At the r²SCAN level, hexagonal TiP (P63/mmc) (face: (0 0 1), rich: P) shows a surface energy of the most stable (001) termination in the P-rich limit of 1.36 J/m2 and a Φ of the (001) surface (lowest-energy termination, P-rich limit) of 5.72 eV.